DFT results

Q: What does r2SCAN+rVV10, from the optical spectrum give for ScRbBr3 (space group P6_3/mmc)?
A: The intraband plasma frequency is 2.02 eV.

Q: What does PBEsol, from the optical spectrum give for Pd4Mg3Sb4 (space group P-43m) (wavelength: 633, thickness: 10)?
A: The intraband plasma frequency is 5.40 eV.

Task: estimate the PBEsol, from the optical spectrum result for BiSrI (space group I4/mmm) (wavelength: 633, thickness: 10).
Answer: intraband plasma frequency 4.28 eV

Q: What does r2SCAN+rVV10, from the optical spectrum give for Rb5Sb4 (space group C2/m)?
A: The intraband plasma frequency is 1.08 eV.

Q: What does r2SCAN, from the optical spectrum give for Ga2Pt2Sr (space group I4/mmm)?
A: The intraband plasma frequency is 6.09 eV.

Q: What does r2SCAN+rVV10, from the optical spectrum give for Rb2Te7 (space group P4/m)?
A: The intraband plasma frequency is 5.68 eV.

Q: What does r2SCAN, from the optical spectrum give for Cu2NaSe2 (space group P4_2/m) (wavelength: 633, thickness: 10)?
A: The intraband plasma frequency is 2.36 eV.

Task: estimate the r2SCAN, from the optical spectrum result for ZrFe2Si2 (space group I4/mmm).
Answer: intraband plasma frequency 2.88 eV

Task: estimate the PBEsol, from the optical spectrum result for GaCdLi (space group Pnma) (wavelength: 350, thickness: 10).
Answer: intraband plasma frequency 3.70 eV

Q: What does r2SCAN+rVV10, from the optical spectrum give for ThC2 (space group P3121) (wavelength: 633, thickness: 10)?
A: The intraband plasma frequency is 5.14 eV.

Q: What does r2SCAN, from the optical spectrum give for Li2AuSb (space group F-43m)?
A: The intraband plasma frequency is 1.58 eV.

Task: estimate the r2SCAN+rVV10, from the optical spectrum result for SnSb (space group R3m).
Answer: intraband plasma frequency 6.93 eV